DFT results

Calculations on Ag2GeS3 (Cmc21) with r2SCAN+SOC (remark: The undoped crystal's own electrons and holes change the coefficient by 10 μV/K or more up to 10¹⁸ per cm³ at 900 K, and the second set's often at heavier doping and lower temperature too. Those values hang on the gap, and on giving electrons and holes the same relaxation time. r2SCAN usually makes a gap too narrow. HSE06 gives these bands a gap of 1.62 eV) yield an intrinsic thermopower at 600 K with a scattering rate proportional to the density of states of -765 uV/K and an intrinsic thermopower at 900 K with a scattering rate proportional to the density of states of -502 uV/K.
With r2SCAN+SOC, we obtain for CaB6 (#221) (remark: The undoped crystal's own electrons and holes change the coefficient by 10 μV/K or more up to 10²⁰ per cm³ at 300 K, up to 10²⁰ at 600 K and up to 10²⁰ at 900 K, and the second set's often at heavier doping and lower temperature too. Those values hang on the overlap, and on giving electrons and holes the same relaxation time. r2SCAN can close a real gap. HSE06 gives these bands a gap of 0.37 eV) an intrinsic thermopower at room temperature with a scattering rate proportional to the density of states of -30 uV/K, an intrinsic thermopower at 600 K with a scattering rate proportional to the density of states of -37 uV/K and an intrinsic thermopower at 900 K with a scattering rate proportional to the density of states of -46 uV/K.